First-principles data

| Formula | Symmetry | Functional | m<sub>e</sub>* [m0] |
|---|---|---|---|
| Al<sub>4</sub>Sb<sub>2</sub>AsP | P-42m | DFT-LDA | 0.12 |